NiSi [Pnma], F-O pair (F off-centre on a vacant Si site and O off-centre on a vacant Ni site), MnP type structure, 96-site supercell, 4.93 Å apart, on lattice sites 3.75 Å apart, sharing no host neighbours, F beside 3 Ni, O beside 3 Si; r2SCAN; d_min(O-Si) 1.74 Å; off-centre shift of oxygen relative to its lattice site 1.17 Å